{"formula": "Pd₃Al", "sg": "Pm3̄m, No. 221", "xc": "r²SCAN", "density [g/cm³]": 9.883, "⟨d_NN⟩ [angstrom]": 2.740, "unit-cell parameter a [angstrom]": 3.875, "average of the 12 shortest interatomic distances from the Al site [angstrom]": 2.740}
{"formula": "Li4HF3", "sg": "Pm-3m", "case": "-0.75% uniaxial strain along [111]", "xc": "PET-MAD-S 1.6+D3(BJ) (machine-learned potential)", "V/N [Å^3/atom]": 8}
{"formula": "WRh", "sg": "Pmma, No. 51", "xc": "HSE", "D(E) averaged from about 0.4 eV below to about 0.4 eV above E_F [states/eV per atom]": 0.417, "G_Hill [GPa]": 173.1, "Hill-averaged Young's modulus [GPa]": 442.2, "Poisson's ratio (Voigt–Reuss–Hill average)": 0.277, "longitudinal wave velocity of the polycrystalline aggregate [km s⁻¹]": 5.838, "isotropic aggregate V_S [km s⁻¹]": 3.241}
{"formula": "BaZrP₂", "sg": "P4/nmm, No. 129", "xc": "GGA-PBEsol", "formation energy per atom [eV/atom]": -1.1}
{"formula": "CaAsF", "sg": "Cmcm, No. 63", "xc": "SevenNet-l3i5 (machine-learned potential)", "remark": "doubtful: it relaxed to a cell whose proportions differ from the given one's by over 8%", "formation energy per atom [eV/atom]": -2.3}
{"formula": "MnFe8Pt2Pd", "sg": "Amm2", "case": "+4.5% shear strain between [001] and [010]", "xc": "HSE", "remark": "not the ground state; doubtful: the cells may differ in a second way, such as a distortion that only some of them made, so their differences needn't come from the stated change", "D(E) averaged from about 0.4 eV below to about 0.4 eV above E_F [states/eV per atom]": 0.352}
{"formula": "GaAlS₃", "sg": "Cmc2₁, No. 36", "case": "-2.25% biaxial strain in the (010) plane", "xc": "PBE0", "calculated energy band gap [eV]": 4.4}
{"formula": "In₃Ga₅Se₅S₃", "sg": "P3m1, No. 156", "case": "-0.75% biaxial strain in the (0001) plane", "xc": "rev-vdW-DF2", "reciprocal of the direction-averaged inverse hole effective mass [m_e]": 0.247, "ΔE vs. the undeformed cell [meV atom⁻¹]": 0.993, "average in-plane normal stress (+ tensile, − compressive) [GPa]": -0.760}
{"formula": "VRu2MoN4", "sg": "P-3m1", "xc": "r²SCAN", "density [g/cm³]": 8.696, "⟨d_NN⟩ [angstrom]": 2.098, "unit-cell parameter a [angstrom]": 2.839, "unit cell dimension c [angstrom]": 11.08, "average of the 6 shortest interatomic distances from the V site [angstrom]": 2.007}
{"formula": "TaAg₆Sb", "sg": "P4/mmm, No. 123", "xc": "optB86b-vdW", "D(E) averaged from about 0.2 eV below to about 0.2 eV above E_F [states/eV per atom]": 0.761}
{"formula": "Cr₃Pt₁₂Al", "sg": "P4/mmm, No. 123", "xc": "PET-OMat-S (machine-learned potential)", "formation energy per atom [eV/atom]": -0.4}
{"formula": "SnIn₂Se₄", "sg": "R3̄m, No. 166", "xc": "rev-vdW-DF2", "D(E) averaged from about 0.2 eV below to about 0.2 eV above E_F [states/eV per atom]": 0.109}
{"formula": "YAgSi", "sg": "P63/mmc", "xc": "rev-vdW-DF2", "formation energy per atom [eV/atom]": -0.6}
{"formula": "Na₂CaSiSe₄", "sg": "I4̄2m, No. 121", "xc": "HSE", "calculated energy band gap [eV]": 3.1}
{"formula": "SrZnGe2O6", "sg": "R-3", "xc": "SOGGA", "reciprocal of the direction-averaged inverse hole effective mass [m_e]": 2.138}
{"formula": "Ta₂W₃Al₂", "sg": "R3̄m, No. 166", "xc": "SCAN+rVV10", "V/N [Å^3/atom]": 16}